Simulation summary

r²SCAN+rVV10 predicts that an M-phase (P21/c) ZrO2 (010) film with 6 layers of metal ions and vacuum on both sides (at +1.5% biaxial strain, bare) (remark: this method missed its lab check) has a percent change in the distance between cation planes 1 and 2 with respect to the bulk (counting inward from each surface and averaging the two) of -7.9 %, a percent change in the distance between cation planes 2 and 3 with respect to the bulk (counting inward from each surface and averaging the two) of 2.3 % and a percent change in the distance between cation planes 3 and 4 with respect to the bulk (counting inward from each surface and averaging the two) of -0.6 %.
r²SCAN+rVV10 predicts that a slab model of the orthorhombic Pca21 HfO2 (001) surface (free-standing, 6 cation layers) (polar axis c, with 1 HCl taken up on each face per 26 Å² cell, faces named by its polarization as cut) (remark: not checked against measurements; the film left that phase as it relaxed, and what it became depends on the search) has a bulk-referenced out-of-plane strain between cation planes 1 and 2 (labeled from the face with positive bound polarization charge) of 3.3 %, a bulk-referenced out-of-plane strain between cation planes 2 and 3 (labeled from the face with positive bound polarization charge) of 2.8 %, a bulk-referenced out-of-plane strain between cation planes 3 and 4 (labeled from the face with positive bound polarization charge) of 2.7 %, a bulk-referenced out-of-plane strain between cation planes 4 and 5 (labeled from the face with positive bound polarization charge) of 2.5 % and a bulk-referenced out-of-plane strain between cation planes 5 and 6 (labeled from the face with positive bound polarization charge) of 1.0 %.
r²SCAN+rVV10 gives a slab model of the tetragonal Hf0.5Zr0.5O2 (100) surface (P42/nmc, free-standing, 8 cation layers) (indexed on a 3.6 × 3.6 × 5.2 Å cell, Hf and Zr in alternate planes, with 1 H2O taken up on each face per 37 Å² cell) (remark: not checked against measurements; it may have no barrier to the lower form; sensitive to the arrangement of H; only metastable) a Δd_1,2/d_bulk (cation layers counted from the higher-vacuum-level face) of -8.6 %, a Δd_2,3/d_bulk (cation layers counted from the higher-vacuum-level face) of 4.5 %, a Δd_3,4/d_bulk (cation layers counted from the higher-vacuum-level face) of -1.1 %, a Δd_4,5/d_bulk (cation layers counted from the higher-vacuum-level face) of 2.4 %, a Δd_5,6/d_bulk (cation layers counted from the higher-vacuum-level face) of -5.0 % and a Δd_6,7/d_bulk (cation layers counted from the higher-vacuum-level face) of 12.3 %.